DFT (r2SCAN) run on CrAs₂ (C2/m) finished: density of states within about 0.2 eV of the Fermi level = 0.377 states/eV per atom
DFT-PBEsol run on Fe₂Ca₂Ge₂C (C2/m) finished: density of states within about 0.2 eV of the Fermi level = 0.458 states/eV per atom, shear modulus (Hill average) = 57.70 GPa, Young's modulus (Hill average) = 141.6 GPa, Poisson's ratio (Hill average) = 0.227, longitudinal speed of sound in a polycrystal = 5.646 km/s, transverse speed of sound in a polycrystal = 3.357 km/s
HSEsol run on Ru₃Nb₂Hf (P4/mmm) finished: density of states within about 0.2 eV of the Fermi level = 0.706 states/eV per atom
WC run on BiTiS₂ (P6̄m2), shear strain of +5.4% between the [112̄0] and [0001] directions finished: density of states within about 0.2 eV of the Fermi level = 0.763 states/eV per atom, mean Fermi velocity = 3.907 10⁵ m/s, spin polarisation near the Fermi level = -2.28 %, largest spin moment on one atom = 0.133 μB
HSE12s run on ZrNbCGe (P6̄m2) finished: density of states within about 0.2 eV of the Fermi level = 0.473 states/eV per atom
DFT-PBEsol run on ZrScN (P3m1) finished: density of states within about 0.2 eV of the Fermi level = 0.657 states/eV per atom, mean Fermi velocity = 2.505 10⁵ m/s, shear modulus (Hill average) = 40.13 GPa, Young's modulus (Hill average) = 108.6 GPa, elastic constant C11 = 274.6 GPa, elastic constant C12 = 44.21 GPa
hybrid DFT (HSE06) run on Nb₂WTa₂ (I4mm) finished: density of states within about 0.2 eV of the Fermi level = 0.980 states/eV per atom
DFT-PBEsol run on In₅Sr (P6/mmm), shear strain of +3.38% between the [112̄0] and [0001] directions finished: density of states within about 0.2 eV of the Fermi level = 0.486 states/eV per atom, energy relative to the unstrained cell = 1.678 meV/atom, shear stress = 0.595 GPa
r²SCAN+SOC run on Mo₂Si₃C₅ (R3m), +2% (0001) biaxial strain finished: density of states within about 0.2 eV of the Fermi level = 0.333 states/eV per atom, energy relative to the unstrained cell = 12.34 meV/atom, mean in-plane stress, positive in tension = 8.613 GPa
DFT-PBEsol run on Rh2PtCu3 (Amm2), +4.5% shear strain between [100] and [010] finished: density of states within about 0.2 eV of the Fermi level = 1.157 states/eV per atom, energy relative to the unstrained cell = 8.584 meV/atom, shear stress = 4.842 GPa
DFT (r2SCAN) run on Fe₅Ge (P3̄m1) finished: density of states within about 0.2 eV of the Fermi level = 0.575 states/eV per atom, spin polarisation near the Fermi level = -43.84 %, largest spin moment on one atom = 2.808 μB
HISS run on CoMgGe (P4/nmm), -0.75% (001) biaxial strain finished: density of states within about 0.2 eV of the Fermi level = 0.272 states/eV per atom, energy relative to the unstrained cell = 1.161 meV/atom, mean in-plane stress, positive in tension = -1.708 GPa
DFT-PBEsol run on rutile TaO₂ (P4₂/mnm) finished: density of states within about 0.2 eV of the Fermi level = 0.407 states/eV per atom
r²SCAN+SOC run on AuZr₂C (R3̄m) finished: density of states within about 0.2 eV of the Fermi level = 0.691 states/eV per atom, mean Fermi velocity = 3.289 10⁵ m/s
DFT (r2SCAN) run on Mg2NbCu3 (P4/mmm) finished: density of states within about 0.2 eV of the Fermi level = 0.418 states/eV per atom, Drude plasma energy (mean over directions) = 5.865 eV, Drude plasma energy (in the basal plane) = 6.723 eV, Drude plasma energy (along c) = 3.578 eV, resistivity times mean free path, ρλ (mean over directions) = 10.56 10⁻¹⁶ Ω m², resistivity times mean free path, ρλ (in the basal plane) = 8.059 10⁻¹⁶ Ω m²
HSE12 run on TiO (P6̄2m), +4.5% (0001) biaxial strain finished: density of states within about 0.2 eV of the Fermi level = 0.075 states/eV per atom, energy relative to the unstrained cell = 58.79 meV/atom, mean in-plane stress, positive in tension = 19.60 GPa
OFR2 run on GaFeMn (I4mm) finished: density of states within about 0.2 eV of the Fermi level = 0.912 states/eV per atom, mean Fermi velocity = 1.936 10⁵ m/s, spin polarisation near the Fermi level = 67.65 %, largest spin moment on one atom = 2.591 μB
DFT (r2SCAN) run on TiTa₅C₃ (P3m1) finished: density of states within about 0.2 eV of the Fermi level = 0.419 states/eV per atom
DFT (LDA) run on GaZnZr (F4̄3m), in the ZrCuGa lattice finished: density of states within about 0.2 eV of the Fermi level = 0.501 states/eV per atom, mean Fermi velocity = 5.060 10⁵ m/s
DFT (r2SCAN) run on Ba₂N₂Cl (C2/c) finished: density of states within about 0.2 eV of the Fermi level = 0.446 states/eV per atom
TPSS run on CrMnB₂ (Amm2), in the WCrB₂ lattice finished: density of states within about 0.2 eV of the Fermi level = 0.613 states/eV per atom, mean Fermi velocity = 2.281 10⁵ m/s, spin polarisation near the Fermi level = 30.40 %, largest spin moment on one atom = 2.500 μB
HSE12s+SOC run on AlPd (P2₁3) finished: density of states within about 0.2 eV of the Fermi level = 0.212 states/eV per atom
LAK run on Lu₄C₂SbAs (P6̄m2) finished: density of states within about 0.2 eV of the Fermi level = 0.237 states/eV per atom
r²SCAN-L run on Al4Pt2GaGe (P-6m2) finished: density of states within about 0.2 eV of the Fermi level = 0.262 states/eV per atom
vdW-DF-C09 run on Ag₂Cu₄La (I4/mmm) finished: density of states within about 0.2 eV of the Fermi level = 0.601 states/eV per atom
DFT-PBEsol run on Bi₂NbHf₃P₂ (P3m1) finished: density of states within about 0.2 eV of the Fermi level = 0.342 states/eV per atom, shear modulus (Hill average) = 67.59 GPa, Young's modulus (Hill average) = 171.9 GPa, elastic constant C11 = 187.0 GPa, elastic constant C12 = 84.96 GPa, elastic constant C13 = 98.54 GPa
DFT-PBEsol run on Pd₂VAl (P4/mmm) finished: density of states within about 0.2 eV of the Fermi level = 0.873 states/eV per atom, mean Fermi velocity = 3.263 10⁵ m/s, shear modulus (Hill average) = 80.69 GPa, Young's modulus (Hill average) = 212.6 GPa, elastic constant C11 = 305.1 GPa, elastic constant C12 = 105.8 GPa
HSEsol run on Pt₂As (I4/mmm) finished: density of states within about 0.2 eV of the Fermi level = 0.265 states/eV per atom, mean Fermi velocity = 10.03 10⁵ m/s
r²SCAN+rVV10+SOC run on MoNb (Amm2) finished: density of states within about 0.2 eV of the Fermi level = 0.630 states/eV per atom
rMS-RPBEl run on RhYPO (P4/nmm) finished: density of states within about 0.2 eV of the Fermi level = 0.468 states/eV per atom
DFT (r2SCAN) run on SnGaV₄C₂ (P6̄m2), in the V₄GaGeC₂ lattice finished: density of states within about 0.2 eV of the Fermi level = 0.513 states/eV per atom
TM run on B₃AlAsSb₃ (R3m) finished: density of states within about 0.2 eV of the Fermi level = 0.213 states/eV per atom